Crystal & System & Theory & Remark & Solution energy at the transition state of the lowest-barrier hop (bulk Ti reference) [eV] \\
\hline
an extra Ti atom in amorphous WSi2 & relaxed from the largest voids, mean over sites & RPBE on r²SCAN geometries & the same calculation in r2SCAN missed its lab check; a learned potential made the glass; single hops understate the barrier to diffusion & 0.14 \\